First-principles data

crystal  symmetry  case  functional  cell volume per atom [A^3/atom]
VAlO3 (vanadium aluminum oxide)  R3c  NSP calculation  GGA-PBE  9.4
Al4P3As  R3m  -2% [1-100] uniaxial strain  GFN1-xTB (tight binding)  21.3